Simulation summary

Within r²SCAN+rVV10, the reaction O-SiHCl2* + O → O-SiCl2* + OH (hydrogen abstraction by a radical; following O-H* + SiHCl3 → O-SiHCl2* + HCl; the grafted Si is bonded to one O of the surface) on α-cristobalite SiO₂(101) at a hydroxyl coverage of 4.9 nm⁻² (one OH per silanol Si) (1.63 nm² cell) (remark: other bonds change too) is found to have a zero-point energy correction to the reaction energy (separated reactants to separated products) of 0.02 eV.

Within r²SCAN molecular dynamics, the recoil ejection of HfF from the surface of rearranged form of amorphous HfO2 with F, then modified (added HF: 1.7 per nm²) (kick along the outward normal to the group HfF as a whole, which has 4 Hf-F and 1 Hf-O bonds to the surface and whose Hf lies 1.84 Å below the highest atom, 1.19 nm² cell at 0 K) (remark: not checked against measurements; may be off, as the trajectory didn't conserve energy well; a learned potential made the glass; the threshold for a recoil of one of its atoms alone could be quite different) is found to have a recoil energy threshold for removal of Hf as HfF₄ of 11.7 eV.